Simulation summary

| formula | system | method | remark | force pulling the departing fragment back at t = 7.32 fs [eV/Å] | force pulling the departing fragment back at t = 15.04 fs [eV/Å] | force pulling the departing fragment back at t = 23.94 fs [eV/Å] | force pulling the departing fragment back at t = 38.11 fs [eV/Å] | force pulling the departing fragment back at t = 55.69 fs [eV/Å] | force pulling the departing fragment back at t = 76.81 fs [eV/Å] |
|---|---|---|---|---|---|---|---|---|---|
| rearranged form of amorphous Al2O3 with F, then modified (O replaced by 2 F: 1.8 per nm²) | recoil ejection of AlF from the surface, simulated at 0 K in a 1.11 nm² cell, one trajectory: AlF (1 Al-O and 3 Al-F bonds to the surface, Al 1.46 Å below the highest atom) kicked as a whole along the outward normal with 13.15 eV, the departing fragment being the kicked atoms plus any ligands held on them, less any that have broken away | r2SCAN molecular dynamics | a learned potential made the glass | 5.36 | 6.21 | 5.96 | 4.82 | -0.94 | 1.27 |